DFT results

| Crystal | Space group | Theory | Atomic volume [Å3/atom] |
|---|---|---|---|
| hexagonal InAl3Se4 | P63mc, #186 | MACE-MPA-0+D3(BJ) (machine-learned potential) | 25.8 |